Calculated properties

[LDA] MgAl₂CGe (P3m1): density of states within about 0.2 eV of the Fermi level = 0.183 states/eV per atom
[r²SCAN] HfMoN₂ (P6̄m2): density of states within about 0.2 eV of the Fermi level = 0.584 states/eV per atom
[r²SCAN] PtInSn (F-43m): density of states within about 0.2 eV of the Fermi level = 0.304 states/eV per atom, mean Fermi velocity = 11.04 10⁵ m/s
[GGA-PBEsol] CdSrHg2 (Fm-3m): density of states within about 0.2 eV of the Fermi level = 0.483 states/eV per atom, mean Fermi velocity = 8.664 10⁵ m/s
[GGA-PBEsol] VNbO₄ (Cmmm), (010) in-plane biaxial strain of +3%, no out-of-plane cell relaxation: density of states within about 0.2 eV of the Fermi level = 0.602 states/eV per atom, spin polarisation near the Fermi level = 86.63 %, largest spin moment on one atom = 1.320 μB, energy relative to the unstrained cell = 33.35 meV/atom, mean in-plane stress, positive in tension = 15.60 GPa
[RPBE] Si3GeSn2 (Imm2) (remark: doubtful): density of states within about 0.2 eV of the Fermi level = 0.056 states/eV per atom
[GGA-PBEsol] CeIr3B2 (P6/mmm), on the lattice of LuIr3B2 (remark: doubtful): density of states within about 0.2 eV of the Fermi level = 0.715 states/eV per atom
[GGA-PBE] VO₂ (vanadium(IV) oxide), isolated sheet: density of states within about 0.2 eV of the Fermi level = 0.468 states/eV per atom, spin polarisation near the Fermi level = -68.23 %, largest spin moment on one atom = 0.482 μB
[revPBE] MoSi2-type Au₂Al, -1% [001] uniaxial strain: density of states within about 0.2 eV of the Fermi level = 0.242 states/eV per atom, mean Fermi velocity = 11.51 10⁵ m/s
[optB88-vdW] Cs₂CuF₄ (I4/mmm), with the lattice vectors of Cs₂AgF₄: density of states within about 0.2 eV of the Fermi level = 0.550 states/eV per atom, largest spin moment on one atom = 0.000 μB
[r²SCAN] CaMnFeP2 (I-4m2), +2% biaxial strain in the (001) plane, other dimensions held: density of states within about 0.2 eV of the Fermi level = 0.767 states/eV per atom
[LDA] Ge₂Ga₂Te₅ (R3m): density of states within about 0.2 eV of the Fermi level = 0.284 states/eV per atom
[GGA-PBE] WNiAl₃ (I4mm): density of states within about 0.2 eV of the Fermi level = 0.637 states/eV per atom
[GGA-PBE] HfZrCr₃N₅ (Imm2): density of states within about 0.2 eV of the Fermi level = 0.298 states/eV per atom, spin polarisation near the Fermi level = -9.76 %, largest spin moment on one atom = 2.615 μB
[LAK] HfTiSi₂ (P2₁/m), -2.4% [100] uniaxial strain: density of states within about 0.2 eV of the Fermi level = 0.232 states/eV per atom
[r²SCAN] Ag₅CuSn₂ (Pmm2), +0.5% [010] uniaxial strain: density of states within about 0.2 eV of the Fermi level = 0.259 states/eV per atom, energy relative to the unstrained cell = 0.084 meV/atom, uniaxial stress, positive in tension = 0.369 GPa
[GGA-PBEsol] CsCl-type MgAg, biaxially strained by +3% in the (001) plane: density of states within about 0.2 eV of the Fermi level = 0.293 states/eV per atom, mean Fermi velocity = 12.45 10⁵ m/s
[GGA-PBE] Sc₄Ru₂InAl (Pmmm): density of states within about 0.2 eV of the Fermi level = 0.372 states/eV per atom
[SCAN] NbP (niobium monophosphide) (P6̄m2), biaxially strained by -2.25% in the (101̄0) plane: density of states within about 0.2 eV of the Fermi level = 0.272 states/eV per atom, mean Fermi velocity = 3.510 10⁵ m/s, energy relative to the unstrained cell = 19.18 meV/atom, mean in-plane stress, positive in tension = -8.475 GPa
[optB86b-vdW] Ti2AuCuSi4 (P-4m2): density of states within about 0.2 eV of the Fermi level = 0.461 states/eV per atom
[GGA-PBEsol] SnSi2CGe2 (I-4m2), +1.6% biaxial strain in the (001) plane (remark: doubtful): density of states within about 0.2 eV of the Fermi level = 0.290 states/eV per atom, energy relative to the unstrained cell = 2.170 meV/atom
[r2SCAN+D3(BJ)] Bi (elemental bismuth) (I4₁/amd): density of states within about 0.2 eV of the Fermi level = 0.506 states/eV per atom, mean Fermi velocity = 15.42 10⁵ m/s
[GGA-PBE] NaCl-type yttrium monoantimonide, pressurized to 4 GPa: density of states within about 0.2 eV of the Fermi level = 0.143 states/eV per atom
[PW91] NbMo3As4 (Pm), +1% biaxial strain in the (001) plane, other dimensions held: density of states within about 0.2 eV of the Fermi level = 0.573 states/eV per atom
[GGA-PBEsol] ReVS4 (P-6m2): density of states within about 0.2 eV of the Fermi level = 0.868 states/eV per atom
[GGA-PBEsol] EuScMn4P4 (P2/m), +1.6% uniaxial strain along [010]: density of states within about 0.2 eV of the Fermi level = 0.785 states/eV per atom, spin polarisation near the Fermi level = 18.99 %, largest spin moment on one atom = 6.351 μB, energy relative to the unstrained cell = 1.471 meV/atom, uniaxial stress, positive in tension = 2.095 GPa
[GGA-PBEsol] Pt₂NiCuAl₅ (P3m1), pressurized to 4.5 GPa: density of states within about 0.2 eV of the Fermi level = 0.478 states/eV per atom
[WC] CdBi2O6 (C2/m) (remark: doubtful): density of states within about 0.2 eV of the Fermi level = 0.070 states/eV per atom
[GGA-PBEsol] LiIn3Ga3Bi (P4mm): density of states within about 0.2 eV of the Fermi level = 0.415 states/eV per atom
[GGA-PBE] CoPd₂NiGe₄ (Pm), biaxially strained by -0.5% in the (001) plane: density of states within about 0.2 eV of the Fermi level = 0.331 states/eV per atom, energy relative to the unstrained cell = 0.515 meV/atom, mean in-plane stress, positive in tension = -1.028 GPa
[GGA-PBEsol] IrNiSi2 (P4mm): density of states within about 0.2 eV of the Fermi level = 0.410 states/eV per atom, mean Fermi velocity = 4.280 10⁵ m/s
[r²SCAN] Cr3Si-type Ti₃Pt, +3% strain along the [111] axis, no transverse cell relaxation: density of states within about 0.2 eV of the Fermi level = 1.187 states/eV per atom